Formula & Space group & System & Method & CO adsorption energy from a machine learning potential (structure relaxed with that potential, not DFT) [eV] \\
\hline
AgIn5S8 & F-43m & (110) surface & learned potential, on a structure that it relaxed and DFT didn't & -0.57 \\